Computed values

| formula | space group | theory | reciprocal of the direction-averaged inverse hole effective mass [m_e] |
|---|---|---|---|
| SrAl$_{2}$TiO$_{6}$ | R32, no. 155 | LAK | 1.381 |